DFT results

Compound; Symmetry; Case; Functional; Result
fcc iridium; -; -; HSEsol; "density of states N(E) averaged over approximately EF ± 0.2 eV 0.707 states/eV per atom; average electron speed at the Fermi level 9.769 10⁵ m/s"
orthorhombic dicalcium cuprate; No. 71; ε = -3% along [100], all other strain components zero; optB88-vdW; density of states N(E) averaged over approximately EF ± 0.2 eV 0.119 states/eV per atom
monoclinic CN3Ta4; No. 10; -; DFT-r2SCAN; density of states N(E) averaged over approximately EF ± 0.2 eV 0.290 states/eV per atom
FeCoNi2; P4/mmm; -; DFT-PBEsol; "density of states N(E) averaged over approximately EF ± 0.2 eV 0.758 states/eV per atom; average electron speed at the Fermi level 3.288 10⁵ m/s; spin polarization around the Fermi energy -53.86 %; shear modulus (VRH average) 115.0 GPa; VRH-averaged elastic modulus E 295.5 GPa; C11 305.7 GPa"